α-cristobalite SiO2(101) with 4.9 single silanols per nm², surface O atom (bonded to Si, and to P of the adsorbate; 0.1 Å above the adsorbate-free surface's top heavy atom) beside the adsorbed product of the step O-H* + PO(OMe)3 → O-PO(OMe)2* + MeOH, coverage 0.61 per nm² by r2SCAN+rVV10 (remark: the product may have lower forms) -> interatomic distance between bonded O and Si atoms 1.65 Å, O(surface)-P(adsorbate) bond distance 1.58 Å
amorphous Si2N2O with surface densities of 1.7 NH2, 3.4 OH and 3.4 NH per nm², surface O atom (bonded to Si, and to B of the adsorbate; 1.0 Å below the adsorbate-free surface's top heavy atom) beside intact adsorbed BCl3, coverage 0.85 per nm² by r2SCAN+rVV10 (remark: one small patch, and a learned potential made the glass; the surface is metastable, as it has a lower form; a bond of the surface opens) -> interatomic distance between bonded O and Si atoms 1.61 Å, O(surface)-B(adsorbate) bond distance 1.40 Å